DFT results

According to HSE06, O vacancy in the vicinity of the a-In₃GaZn₂O₈/a-HfO₂ interface (a-In₃GaZn₂O₈ side, 0.5 Å from interface 1, local coordination 1 Ga + 1 Hf + 1 Zn) (remark: one site in one model; a metastable level; this method missed its lab check) has a thermodynamic transition level ε(+1/0) relative to the valence band maximum of amorphous In₃GaZn₂O₈ of 1.15 eV, an E_CBM(a-In₃GaZn₂O₈) − ε(+1/0) of 1.11 eV, a thermodynamic transition level ε(+1/0) relative to the valence band maximum of amorphous HfO₂ of 1.55 eV and an E_CBM(a-HfO₂) − ε(+1/0) of 4.00 eV.

According to TASK, oxygen vacancy with incorporated hydrogen near the interface between amorphous Al₂O₃ and the amorphous In₃GaZn₂O₈ beneath it (distance from interface 1 into the amorphous In₃GaZn₂O₈: 2.6 Å) (remark: one site in one model; a metastable level in HSE06; the glass itself may hold the carrier; the passivant doesn't stay bonded at the defect; the same calculation in HSE06 missed its lab check) has a thermodynamic transition level ε(+2/+1) relative to the valence band maximum of amorphous In₃GaZn₂O₈ of 0.63 eV.